Computed values

loss of one H atom from adsorbed CHCHCHCHCO to the Pt(111) surface, leaving CCHCHCHCO* and H*; harmonic transition-state theory on rev-vdW-DF2 (remark: this method missed its lab check on barriers); log10 of the forward rate constant in s⁻¹ (200 °C) 8.1; log10 of the forward rate constant in s⁻¹ (300 °C) 9.1; log10 of the forward rate constant in s⁻¹ (400 °C) 9.7; log10 of the backward rate constant in s⁻¹ (300 °C, per site at unit coverages) 7.3
dissociation of adsorbed H2O2 into 2 adsorbed OH on Rh(111) with 3.0 preadsorbed CH2CHCH2 per nm², supercell area of 1.01 nm²; r²SCAN+rVV10//rev-vdW-DF2 (remark: the same calculation in rev-vdW-DF2 missed its lab check on clean surfaces' barriers; any barrier to entering the layer is left out; the slab's lower magnetic state isn't used); energy of the transition state relative to the gas-phase reactant -0.66 eV
Si(100)-(2×1) with two Br atoms per dimer, one at each end, O atom (in Cl2MoO2; bonded to Mo, and to Si of the surface) of reacted MoO2Cl2 (turned into BrCl2MoO2 (with Br from the slab, on Si)), adsorbed at an areal density of 0.85/nm²; r²SCAN on r²SCAN+rVV10 geometries (remark: other products may be lower; less sure, as electrons probably drifted into a level that the hole pulls down); Bader charge of O (with the core hole, counting its charge) -0.84 e; adsorbate's gain of Bader electrons with the core hole (which overstates the charge transfer) 0.48
gallium zinc oxide (amorphous, 1 Ga per 1 Zn), O atom (neighbours Ga at 1.92 Å (which has 4 O), Ga at 1.94 Å (4 O), Ga at 2.02 Å (4 O), Zn at 2.05 Å (4 O); 3.96 Å from the defect) at an O vacancy (charge +2; the missing O was bonded to 2 Ga and 1 Zn; nearest metals Ga at 2.0 Å, Ga at 2.1 Å, Zn at 2.5 Å, Ga at 3.3 Å and Ga at 3.4 Å), broadening width 1 eV, energies corrected to reproduce the experimental peak in ZnO; r²SCAN with a full core hole (remark: not checked against measurements; a learned potential made the glass); peak cross-section of the O K-edge absorption (1st of 2 peaks) 1.54 Mb; peak cross-section of the O K-edge absorption (2nd of 2 peaks) 0.94 Mb
gallium phosphide, pair made of substitutional Si on the Ga site and a H interstitial (Si_Ga–H_i), charge +1, spin 1/2, about C3v symmetry, nucleus: P with 1 H at 1.62 Å and 3 Ga at 2.34 Å, with the most spin; DD-PBE0 on HSE06 geometries (remark: this charge is never the stable one); net spin on the atom (in its Voronoi cell) 0.347 electrons
Ge(100)-(2×1) fully covered by SH–Ge–Ge–H dimers, all oriented the same way within the row, etch step (*Ge)2(*GeH)Ge(SH) + HCl(g) → (*Ge)2(*GeH)GeCl + H2S(g) (HCl replacing SH), at the Ge coordinated before reaction to one S (2.27 Å) and three Ge (2.45, 2.46, 2.51 Å), the 2.27 Å bond breaking, 1.28 nm² cell; transition-state theory on HSE06-D3(BJ)//r²SCAN+rVV10 with a CCSD(T) cluster correction (remark: r2SCAN+rVV10 missed its lab check on barriers); log10 of the rate of crossing the barrier in s⁻¹ (from the gas at 1 Torr, per free site, 25 °C) -10.1; log10 of the rate of crossing the barrier in s⁻¹ (from the gas at 1 Torr, per free site, 250 °C) -4.7; log10 of the rate of crossing the barrier in s⁻¹ (from the gas at 1 Torr, per free site, 600 °C) -1.8; log10 of the rate constant of crossing the barrier in s⁻¹ (from the adsorbed state, 25 °C) -4.7; log10 of the rate constant of crossing the barrier in s⁻¹ (from the adsorbed state, 250 °C) 2.5; log10 of the rate constant of crossing the barrier in s⁻¹ (from the adsorbed state, 600 °C) 6.4
SiH2I adsorbate on Co/Si-terminated CoSi(100) with a preadsorbed iPr-dad density of 0.6 nm⁻², 1.56 nm² cell, iPr-dad: 1,4-diisopropyl-1,4-diazabutadiene; rev-vdW-DF2; Si-I bond length within the adsorbate 2.79 Å
α-cristobalite SiO2(101) with 4.9 Q3 silanols (single Si-OH) per nm², reaction O-Fe(iPr-amd)* + HCOOH → O-Fe(O2CH)* + HiPr-amd (co-reactant's ligand exchange; following O-H* + Fe(iPr-amd)2 → O-Fe(iPr-amd)* + HiPr-amd; the grafted Fe is bonded to one O and one OH of the surface; iPr-amd = N,N'-diisopropylacetamidinato), 1.63 nm² supercell; r²SCAN+rVV10 (remark: not checked against measurements); adsorption energy before reaction (negative if bound) -0.76 eV; reaction energy (from the separated reactants to the separated products) 0.08 eV; reaction energy (from the separated reactants to the separated products, at the best site found) -0.09 eV; reaction energy (from the separated reactants to the adsorbed products, before desorption) -1.21 eV; desorption energy of the gaseous product 1.29 eV